Simulation summary

V_O–2F complex near the interface of a-SiO₂ on a-InGaZnO₄ (2.2 angstroms inside the InGaZnO₄ (amorphous) from interface 1) was studied in HSE (remark: one site in one model; a lower structure may be missing; not checked against measurements), where its E_bind (>0 if bound) with respect to 2 separate F_i at 5.1 Å inside a-InGaZnO₄, EF at the a-InGaZnO₄ valence-band maximum equals 2.72 eV and its binding energy relative to 2 separated F interstitials 5.1 Å deep in amorphous InGaZnO₄ (positive for binding), with the Fermi level at the a-InGaZnO₄ midgap equals 2.72 eV.